Calculated properties

Calculations on rhombohedral BBr₂MgNaO₃Zn [R3, No. 146] with r2SCAN meta-GGA yield a static relative permittivity of 6.0.

With DFT (PBEsol), we obtain for monoclinic lead zinc selenide PbZnSe₂ [Cm, No. 8] a static relative permittivity of 13.8.

Calculations on monoclinic F₆H₃K₂Na [C2/m, No. 12] with DFT (PBEsol) yield a static relative permittivity of 4.9.

Calculations on orthorhombic indium gallium phosphide InGa₂P₃ [Cmc2₁, No. 36] ((100)-plane biaxial strain: -2.4%) with r2SCAN meta-GGA yield a static relative permittivity of 11.4.

Calculations on monoclinic strontium calcium tin oxide SrCaSn₃O₈ [Cm, No. 8] with r2SCAN meta-GGA yield a static relative permittivity of 9.0.

With r2SCAN+D3(BJ), we obtain for hexagonal calcium zinc oxysulfide [P6₃mc, No. 186] (+1.5% [112̄0] uniaxial strain) a static relative permittivity of 10.1.

Calculations on monoclinic calcium aluminum arsenide Ca₃Al₂As₄ [C2/c, No. 15] with DFT (PBEsol) (remark: doubtful) yield a static relative permittivity of 19.3.

Calculations on orthorhombic magnesium cadmium sulfide MgCd₂S₃ [Cmc2₁, No. 36] with DFT (PBEsol) yield a static relative permittivity of 8.4.